{"formula": "hydrogen-occupied oxygen vacancy (one H) in a-In-Ga-Zn-O, metal atomic ratio In:Ga:Zn = 3:1:1", "case": "Zn–H–In bridge in charge state -1, Zn–H 1.61 Å, H–In 2.03 Å, min. H···O separation 2.44 Å", "xc": "r2SCAN meta-GGA", "remark": "a learned potential made the glass; this method's wavenumbers just missed their lab check", "wavenumber of the stiffest harmonic H mode [1/cm]": 1568, "Bader atomic charge of H [e]": -0.44}
{"formula": "hydrogen-occupied oxygen vacancy (one H) in a-In-Ga-Zn-O, metal atomic ratio In:Ga:Zn = 3:2:1", "case": "charge -1, H coordinated by 2 Ga (1.67 Å, 1.70 Å), nearest-neighbour O of H at 2.23 Å", "xc": "r2SCAN meta-GGA", "remark": "a learned potential made the glass; this method's wavenumbers just missed their lab check", "wavenumber of the stiffest harmonic H mode [1/cm]": 1700, "Bader atomic charge of H [e]": -0.50}
{"formula": "O-site H (H_O) in a low-density amorphous InGaZnO4 model (5.53 g/cm³)", "case": "defect charge -1, Ga–H bond of 1.54 Å, H to nearest O 2.86 Å", "xc": "r2SCAN meta-GGA", "remark": "a learned potential made the glass; this method's wavenumbers just missed their lab check", "wavenumber of the stiffest harmonic H mode [1/cm]": 1973, "Bader atomic charge of H [e]": -0.37}
{"formula": "hydrogen-occupied oxygen vacancy (one H) in a-In-Ga-Zn-O, metal atomic ratio In:Ga:Zn = 1:3:6", "case": "charge +1, H coordinated by 2 Ga (1.68 Å, 1.69 Å), nearest-neighbour O of H at 2.66 Å", "xc": "r2SCAN meta-GGA", "remark": "a learned potential made the glass; this method's wavenumbers just missed their lab check", "wavenumber of the stiffest harmonic H mode [1/cm]": 1681, "Bader atomic charge of H [e]": -0.46}
{"formula": "interstitial H in amorphous In-Ga-Zn oxide (In:Ga:Zn = 10:1:1)", "case": "charge -1, with H bonded to In at 1.79 Å, In at 1.89 Å, and 2.50 Å from the nearest O", "xc": "r2SCAN meta-GGA", "remark": "a learned potential made the glass; this method's wavenumbers just missed their lab check", "wavenumber of the stiffest harmonic H mode [1/cm]": 1796, "Bader atomic charge of H [e]": -0.43}
{"formula": "interstitial hydrogen in amorphous indium gallium zinc oxide (In:Ga:Zn = 1:3:2)", "case": "Ga–H–Zn bridge in charge state -1, Ga–H 1.75 Å, H–Zn 1.81 Å, min. H···O separation 2.45 Å", "xc": "r2SCAN meta-GGA", "remark": "a learned potential made the glass; this method's wavenumbers just missed their lab check", "wavenumber of the stiffest harmonic H mode [1/cm]": 1292, "Bader atomic charge of H [e]": -0.49}
{"formula": "O vacancy capturing one H in amorphous In-Sn-O (In:Sn = 9:1)", "case": "charge +1, H coordinated by 2 In (2.01 Å, 2.09 Å), nearest-neighbour O of H at 2.65 Å", "xc": "r2SCAN meta-GGA", "remark": "a learned potential made the glass; this method's wavenumbers just missed their lab check", "wavenumber of the stiffest harmonic H mode [1/cm]": 1134, "Bader atomic charge of H [e]": -0.50}
{"formula": "hydrogen-occupied oxygen vacancy (one H) in a-In-Ga-Zn-O, metal atomic ratio In:Ga:Zn = 3:1:2", "case": "Zn–H–In bridge in charge state +1, Zn–H 1.71 Å, H–In 2.07 Å, min. H···O separation 2.64 Å", "xc": "r2SCAN meta-GGA", "remark": "a learned potential made the glass; this method's wavenumbers just missed their lab check", "wavenumber of the stiffest harmonic H mode [1/cm]": 1286, "Bader atomic charge of H [e]": -0.48}
{"formula": "interstitial hydrogen in amorphous indium gallium zinc oxide (In:Ga:Zn = 2:1:2)", "case": "Zn–H–In bridge in charge state -1, Zn–H 1.62 Å, H–In 2.06 Å, min. H···O separation 2.48 Å", "xc": "r2SCAN meta-GGA", "remark": "a learned potential made the glass; this method's wavenumbers just missed their lab check", "wavenumber of the stiffest harmonic H mode [1/cm]": 1526, "Bader atomic charge of H [e]": -0.44}
{"formula": "interstitial H in amorphous In-Ga-Zn oxide (In:Ga:Zn = 1:4:1)", "case": "charge -1, with H bonded to Ga at 1.56 Å, and 2.58 Å from the nearest O", "xc": "r2SCAN meta-GGA", "remark": "a learned potential made the glass; this method's wavenumbers just missed their lab check", "wavenumber of the stiffest harmonic H mode [1/cm]": 1926, "Bader atomic charge of H [e]": -0.40}
{"formula": "an O vacancy holding one H in amorphous Ga-Zn oxide (Ga:Zn = 1:2)", "case": "charge -1, with H bonded to Ga at 1.62 Å, Zn at 1.94 Å, and 2.70 Å from the nearest O", "xc": "r2SCAN meta-GGA", "remark": "a learned potential made the glass; this method's wavenumbers just missed their lab check", "wavenumber of the stiffest harmonic H mode [1/cm]": 1636, "Bader atomic charge of H [e]": -0.46}
{"formula": "hydrogen-occupied oxygen vacancy (one H) in a-In-Ga-Zn-O, metal atomic ratio In:Ga:Zn = 2:1:3", "case": "net charge +1, bond lengths: H-In 1.80 Å, H-Zn 2.02/2.21 Å, closest H-O contact: 2.39 Å", "xc": "r2SCAN meta-GGA", "remark": "a learned potential made the glass; this method's wavenumbers just missed their lab check", "wavenumber of the stiffest harmonic H mode [1/cm]": 1550, "Bader atomic charge of H [e]": -0.42}
{"formula": "hydrogen-occupied oxygen vacancy (one H) in a-In-Ga-Zn-O, metal atomic ratio In:Ga:Zn = 5:1:3", "case": "Zn–H–In bridge in charge state -1, Zn–H 1.77 Å, H–In 1.84 Å, min. H···O separation 2.33 Å", "xc": "r2SCAN meta-GGA", "remark": "a learned potential made the glass; this method's wavenumbers just missed their lab check", "wavenumber of the stiffest harmonic H mode [1/cm]": 1472, "Bader atomic charge of H [e]": -0.48}
{"formula": "an O vacancy holding one H in amorphous In-Zn oxide (In:Zn = 2:1)", "case": "charge +1, with H bonded to In at 1.88 Å, In at 2.00 Å, and 2.78 Å from the nearest O", "xc": "r2SCAN meta-GGA", "remark": "a learned potential made the glass; this method's wavenumbers just missed their lab check", "wavenumber of the stiffest harmonic H mode [1/cm]": 1402, "Bader atomic charge of H [e]": -0.43}
{"formula": "an O vacancy holding one H in amorphous In-Zn oxide (In:Zn = 5:1)", "case": "charge -1, with H bonded to In at 1.81 Å, In at 2.00 Å, and 2.56 Å from the nearest O", "xc": "r2SCAN meta-GGA", "remark": "a learned potential made the glass; this method's wavenumbers just missed their lab check", "wavenumber of the stiffest harmonic H mode [1/cm]": 1602, "Bader atomic charge of H [e]": -0.44}
{"formula": "interstitial hydrogen in amorphous indium gallium zinc oxide (In:Ga:Zn = 2:3:1)", "case": "Ga–H–In bridge in charge state -1, Ga–H 1.63 Å, H–In 1.96 Å, min. H···O separation 2.59 Å", "xc": "r2SCAN meta-GGA", "remark": "a learned potential made the glass; this method's wavenumbers just missed their lab check", "wavenumber of the stiffest harmonic H mode [1/cm]": 1715, "Bader atomic charge of H [e]": -0.45}
{"formula": "interstitial H in amorphous In-Si-O with an In/Si atomic ratio of 5/1", "case": "defect charge -1, In–H bond of 1.79 Å, H to nearest O 2.35 Å", "xc": "r2SCAN meta-GGA", "remark": "a learned potential made the glass; this method's wavenumbers just missed their lab check", "wavenumber of the stiffest harmonic H mode [1/cm]": 1460, "Bader atomic charge of H [e]": -0.41}
{"formula": "an O vacancy holding one H in amorphous In-Sn-Zn oxide (In:Sn:Zn = 1:1:1)", "case": "charge -1, with H bonded to Zn at 1.65 Å, In at 1.96 Å, and 2.68 Å from the nearest O", "xc": "r2SCAN meta-GGA", "remark": "a learned potential made the glass; this method's wavenumbers just missed their lab check", "wavenumber of the stiffest harmonic H mode [1/cm]": 1511, "Bader atomic charge of H [e]": -0.46}
{"formula": "hydrogen-occupied oxygen vacancy (one H) in a-In-Ga-Zn-O, metal atomic ratio In:Ga:Zn = 5:1:6", "case": "charge +1, H coordinated by 2 Zn (1.64 Å, 1.74 Å), nearest-neighbour O of H at 2.65 Å", "xc": "r2SCAN meta-GGA", "remark": "a learned potential made the glass; this method's wavenumbers just missed their lab check", "wavenumber of the stiffest harmonic H mode [1/cm]": 1687, "Bader atomic charge of H [e]": -0.47}
{"formula": "interstitial H in amorphous In-Zn-O with an In/Zn atomic ratio of 1/1", "case": "charge -1, H coordinated by 2 Zn (1.63 Å, 1.82 Å), nearest-neighbour O of H at 2.62 Å", "xc": "r2SCAN meta-GGA", "remark": "a learned potential made the glass; this method's wavenumbers just missed their lab check", "wavenumber of the stiffest harmonic H mode [1/cm]": 1524, "Bader atomic charge of H [e]": -0.44}
{"formula": "interstitial hydrogen in amorphous indium gallium zinc oxide (In:Ga:Zn = 2:2:1)", "case": "charge -1, H coordinated by 2 In (1.76 Å, 1.79 Å), nearest-neighbour O of H at 2.32 Å", "xc": "r2SCAN meta-GGA", "remark": "a learned potential made the glass; this method's wavenumbers just missed their lab check", "wavenumber of the stiffest harmonic H mode [1/cm]": 2089, "Bader atomic charge of H [e]": -0.41}
{"formula": "O vacancy capturing one H in amorphous Ga-Zn-O (Ga:Zn = 2:1)", "case": "charge +1, H coordinated by 2 Ga (1.61 Å, 1.95 Å), nearest-neighbour O of H at 2.58 Å", "xc": "r2SCAN meta-GGA", "remark": "a learned potential made the glass; this method's wavenumbers just missed their lab check", "wavenumber of the stiffest harmonic H mode [1/cm]": 1710, "Bader atomic charge of H [e]": -0.45}
{"formula": "hydrogen-occupied oxygen vacancy (one H) in a-In-Ga-Zn-O, metal atomic ratio In:Ga:Zn = 1:2:1", "case": "defect charge +1, Ga–H bond of 1.59 Å, H to nearest O 2.64 Å", "xc": "r2SCAN meta-GGA", "remark": "a learned potential made the glass; this method's wavenumbers just missed their lab check", "wavenumber of the stiffest harmonic H mode [1/cm]": 1803, "Bader atomic charge of H [e]": -0.43}
{"formula": "O vacancy capturing one H in amorphous In-Ga-O (In:Ga = 1:5)", "case": "defect charge -1, Ga–H bond of 1.54 Å, H to nearest O 2.59 Å", "xc": "r2SCAN meta-GGA", "remark": "a learned potential made the glass; this method's wavenumbers just missed their lab check", "wavenumber of the stiffest harmonic H mode [1/cm]": 1997, "Bader atomic charge of H [e]": -0.42}
{"formula": "an O vacancy holding one H in amorphous In-Ga-Zn oxide (In:Ga:Zn = 4:2:3)", "case": "charge +1, with H bonded to Ga at 1.58 Å, In at 2.41 Å, and 2.64 Å from the nearest O", "xc": "r2SCAN meta-GGA", "remark": "a learned potential made the glass; this method's wavenumbers just missed their lab check", "wavenumber of the stiffest harmonic H mode [1/cm]": 1812, "Bader atomic charge of H [e]": -0.41}
{"formula": "hydrogen-occupied oxygen vacancy (one H) in a-In-Ga-Zn-O, metal atomic ratio In:Ga:Zn = 4:1:1", "case": "Ga–H–In bridge in charge state -1, Ga–H 1.57 Å, H–In 1.99 Å, min. H···O separation 2.24 Å", "xc": "r2SCAN meta-GGA", "remark": "a learned potential made the glass; this method's wavenumbers just missed their lab check", "wavenumber of the stiffest harmonic H mode [1/cm]": 2000, "Bader atomic charge of H [e]": -0.45}
{"formula": "interstitial H in amorphous Ga-Zn-O with an Ga/Zn atomic ratio of 1/1", "case": "charge -1, H coordinated by 2 Zn (1.60 Å, 1.86 Å), nearest-neighbour O of H at 2.40 Å", "xc": "r2SCAN meta-GGA", "remark": "a learned potential made the glass; this method's wavenumbers just missed their lab check", "wavenumber of the stiffest harmonic H mode [1/cm]": 1653, "Bader atomic charge of H [e]": -0.44}
{"formula": "O vacancy capturing one H in amorphous In-Ga-O (In:Ga = 1:2)", "case": "Ga–H–In bridge in charge state -1, Ga–H 1.58 Å, H–In 2.36 Å, min. H···O separation 2.75 Å", "xc": "r2SCAN meta-GGA", "remark": "a learned potential made the glass; this method's wavenumbers just missed their lab check", "wavenumber of the stiffest harmonic H mode [1/cm]": 1839, "Bader atomic charge of H [e]": -0.45}
{"formula": "an O vacancy holding one H in amorphous In-Ga-Zn oxide (In:Ga:Zn = 1:1:4)", "case": "charge -1, with H bonded to Zn at 1.59 Å, Zn at 1.90 Å, and 2.57 Å from the nearest O", "xc": "r2SCAN meta-GGA", "remark": "a learned potential made the glass; this method's wavenumbers just missed their lab check", "wavenumber of the stiffest harmonic H mode [1/cm]": 1608, "Bader atomic charge of H [e]": -0.43}
{"formula": "O vacancy capturing one H in amorphous Ga-Zn-O (Ga:Zn = 1:5)", "case": "Ga–H–Zn bridge in charge state -1, Ga–H 1.62 Å, H–Zn 1.90 Å, min. H···O separation 2.78 Å", "xc": "r2SCAN meta-GGA", "remark": "a learned potential made the glass; this method's wavenumbers just missed their lab check", "wavenumber of the stiffest harmonic H mode [1/cm]": 1693, "Bader atomic charge of H [e]": -0.45}
{"formula": "interstitial H in amorphous In-Zn-O with an In/Zn atomic ratio of 1/3", "case": "Zn–H–In bridge in charge state -1, Zn–H 1.66 Å, H–In 2.03 Å, min. H···O separation 2.51 Å", "xc": "r2SCAN meta-GGA", "remark": "a learned potential made the glass; this method's wavenumbers just missed their lab check", "wavenumber of the stiffest harmonic H mode [1/cm]": 1515, "Bader atomic charge of H [e]": -0.45}
{"formula": "O vacancy capturing one H in amorphous In-W-O (In:W = 14:1)", "case": "net charge -1, H bridging three In atoms at 1.84, 2.20 and 2.30 Å, minimum H–O separation 2.48 Å", "xc": "r2SCAN meta-GGA", "remark": "a learned potential made the glass; this method's wavenumbers just missed their lab check", "wavenumber of the stiffest harmonic H mode [1/cm]": 1402, "Bader atomic charge of H [e]": -0.47}